intermetallic Y₃ScAg₂ in P4/mmm, no. 123; r²SCAN; mean Y Bader volume 20.5 Å^3; mean Sc Bader volume 28.4 Å^3; mean Ag Bader volume 31.4 Å^3
Hf2NiCu3Ga2 in P3m1; r²SCAN; DOS(EF) (with SOC) 0.40 per eV per atom
Br₂CaFRb in P4/mmm, no. 123; r2SCAN with spin–orbit coupling; hole-band spin splitting 0.00 meV; k-linear spin-splitting coefficient of the valence band 0.00 eV Å; spin splitting of the conduction band 0.00 meV; coefficient α of the linear-in-k spin splitting in the conduction band 0.00 eV Å
AuPF6 in Fm-3m; r²SCAN; ΔEf -2.1 eV atom⁻¹
C₂OSc₄ in R-3m, no. 166; r²SCAN; Im ε_inter at ħω = 0.5 eV 12; Im ε_inter at ħω = 0.75 eV 19; Im ε_inter at ħω = 1 eV 14; Im ε_inter at ħω = 1.25 eV 6.6; Im ε_inter at ħω = 1.5 eV 5.7; Im ε_inter at ħω = 2 eV 5.6
C₁₂H₁₈NiO₄ in P-1, no. 2; r2SCAN+rVV10; mean Ni Bader volume 11.1 Å^3; mean H Bader volume 6.4 Å^3; mean C Bader volume 9.0 Å^3; mean O Bader volume 14.1 Å^3
sodium lithium gallium bromide (NaLiGaBr₃) in P2₁/m, no. 11; r2SCAN+rVV10 shifted to the HSE06 gap; energy at which direct absorption first reaches 1 per micrometre 4.10 eV; computed onset–gap separation (E_onset − E_gap) 0.12 eV; energy at which direct absorption first reaches 10 per micrometre 4.69 eV; direct absorption coefficient at 589 nm 0.00 per μm; η_max of an ideal 0.5 μm thick solar cell (direct transitions only) 0.0 %
intermetallic Mg₃Rh₂Au in P4/mmm, no. 123; r²SCAN (remark: metallic, and in good metals electrons carry most of the heat); K/μ 2.01; longitudinal sound velocity vL 4.78 km/s; transverse acoustic velocity 2.61 km/s; Debye-averaged speed of sound 2.91 km/s; Debye temperature 348 K; minimum lattice thermal conductivity κ_min 0.89 W/m·K
CaGeO2(OH)2 in Cc; r2SCAN shifted to the HSE06 gap; energy at which direct absorption first reaches 1 per micrometre 6.05 eV; computed onset–gap separation (E_onset − E_gap) 0.23 eV; energy at which direct absorption first reaches 10 per micrometre 6.81 eV; direct absorption coefficient at 589 nm 0.00 per μm; η_max of an ideal 0.5 μm thick solar cell (direct transitions only) 0.0 %
BaYGaS4 in P21/m; r2SCAN+rVV10; number of 3p electrons per sulfur atom in filled states 4.9; centre of gravity of the occupied S 3p states with respect to the top of the valence band -2.16 eV
strontium calcium indium nitride (Sr₂Ca₂In₂N) in I4₁/amd, no. 141; r²SCAN; Re εr at 633 nm wavelength 2.9; imaginary part of the dielectric function at 633 nm 15
intermetallic Zr₃Au₂Zn₇ in R-3m, no. 166; r²SCAN; DOS(EF) (with SOC) 0.51 per eV per atom
intermetallic LaCoGa in P2₁/c, no. 14; r²SCAN; Im ε_inter at ħω = 3 eV 16; Im ε_inter at ħω = 5 eV 8.1
indium gallium oxide (In₃GaO₆) in Cmc2₁, no. 36; HSE06; computed smallest direct gap 2.24 eV; computed band gap with SOC 2.25 eV
calcium iron niobium oxide (Ca₂FeNb₂O₈) in C2/c, no. 15; HSE06; maximum absolute local magnetic moment on Fe (atomic-sphere integration) 3.43 μB
IrZnIn in Pmmm; r²SCAN; K0 134 GPa